The (100) surface of Se1 Zn1 (space group P42/mnm, No. 136) (10.3 Å thick film) was studied in PBEsol, where its calculated E_gap equals 1.8 eV. Experimentally, Se1 Zn1 (F-43m) has a band gap of 2.7 eV (p-type). Within HSE06, the (100) surface of La1 Mg5 Y2 (space group I4/mmm, No. 139) (13.2 Å thick film) is found to have an electronic density of states near the Fermi level (within about 0.2 eV) of 0.791 states/eV per atom.